First-principles data

With DFT (PBEsol), we obtain for Ca2Sc2O5 (C2/m) (remark: without LO-TO splitting) a highest zone-center phonon of 579 cm-1.
With hybrid DFT (HSE06), we obtain for WV₃N₄ (P3m1) (remark: without LO-TO splitting) a highest zone-center phonon of 807 cm-1.